DFT results

Within r2SCAN+rVV10, the reaction CoCp(CO)2 → Co(C5H5)(CO)* + CO (neutral ligand's displacement) on hydroxylated monoclinic HfO2(-111), with 2.3 terminal OH and 2.3 bridging OH per nm² (1.31 nm² cell) (remark: its electronic state is in doubt) is found to have a transition-state interatomic distance of the Co–O bond made in the reaction of 2.17 Å, a R(Co-C) in the transition-state geometry, bond broken of 1.99 Å and a ν_i(TS), lower bound of 118 1/cm.